{"formula": "amorphous InGaZnO4 (cooled at 270 K/ps)", "case": "O atom (bonded to 1 In and 2 Ga; 3.30 Å from the defect) at an O vacancy holding two H (charge +2; as one H on metal and a hydroxyl; the missing O was bonded to 2 In and 2 Ga; nearest metals Ga at 1.8 Å, In at 2.0 Å, Ga at 2.4 Å, In at 2.6 Å and In at 3.7 Å)", "xc": "LAK on r2SCAN geometries", "remark": "such values missed their lab check; a learned potential made the glass", "quadrupole coupling C_Q of ¹⁷O [MHz]": 5.39}